scalar-relativistic r2SCAN run on an isolated pair of neutral Ga and Sr atoms, lowest electronic state found finished: E_HOMO at R = 2 Å = -3.27 eV, E_HOMO at R = 2.2 Å = -3.40 eV, E_HOMO at R = 2.4 Å = -3.56 eV, E_HOMO at R = 2.6 Å = -3.35 eV